DFT results

crystal, symmetry, system, method, remark, result
wurtzite aluminum nitride, "P63mc, no. 186", "complex formed by germanium on the aluminum site and an aluminum vacancy defect, charge +1, spin 3/2, about Cs symmetry, nucleus: Al with 4 N at 1.87 to 1.89 Å, 1.88 Å from the atom with the most spin, mean of 2 alike", HSE06, "the sign means little, as η is near 1", ²⁷Al quadrupolar coupling constant -2.89 MHz; nuclear quadrupole coupling asymmetry η 0.93
α-alumina, "R-3c, no. 167", "complex formed by hafnium on the aluminum site and an oxygen vacancy defect, charge 0, spin 1/2, about C1 symmetry, nucleus: Al with 5 O at 1.81 to 2.02 Å, 2.69 Å from the atom with the most spin", DD-PBE0 on HSE06 geometries, -, ²⁷Al quadrupolar coupling constant -7.44 MHz; site spin magnetisation (Voronoi-cell integration) 0.143 electrons